DFT results

Within r2SCAN, a neutral magnesium-on-gallium antisite defect in rhombohedral Mg2Ga3AlO8 (R3m) (28-atom supercell) is found to have a mean outward NN displacement Δr around the defect of 0.053 Å and a maximum host-atom displacement Δr_max of 0.065 Å.